DFT results

H interstitial at the SiO2/Si0.75Ge0.25(110) interface (Si0.75Ge0.25 strained to Si), 1.3 Å into the amorphous SiO2 from interface 1, bonded to 1 O at charge +1, bonded to 1 Si at charge -1 | HSE06 (remark: one site in one model; shallow levels aren't counted; its rebonding leaves an atom further out short of a bond) | stable charge state at the VBM of Si0.75Ge0.25 1 e | stable defect charge state at EF = EC of Si0.75Ge0.25 -1 e
N on Si's site near the interface of pseudomorphic Si0.75Ge0.25 on Si(001), 0.3 Å into the Si from interface 1 | HSE06 (remark: one site in one model; shallow levels aren't counted) | stable charge state at the VBM of Si0.75Ge0.25 1 e | stable defect charge state at EF = EC of Si0.75Ge0.25 -1 e